DFT results

A neutral P vacancy in Mg4P2Se (space group P4/mmm) (28-atom cell, from the pure elements) was studied in LDA, where its energy of formation equals 0.3 eV.
Vac_Al[0] (next to 2 Al, 2 Ga and 8 Ti) in Ti4GaAl3 (space group No. 65) (32-atom supercell, elemental reference states) was studied in PBE (remark: doubtful: it includes the strain energy of another functional's geometry), where its energy of formation equals 2.4 eV.
Within PBE, Vac_O[0] (site 3 of 4) in MnZnO2 (space group No. 1) (32-atom supercell, elemental reference states) is found to have an energy of formation of 3.5 eV.
Within MACE-MPA-0+D3(BJ) (machine-learned potential), Vac_O[0] (next to 1 Ti) in Ba2ZrTiO6 (space group No. 99) (30-atom supercell, elemental reference states) is found to have an energy of formation of 5.2 eV.